Cd33Br64 [R-3] by r2SCAN+rVV10 -> volume per atom 26.9 Å^3/atom
Tl4SiO4 [I41/a] by QSGW -> QSGW direct band gap 4.80 eV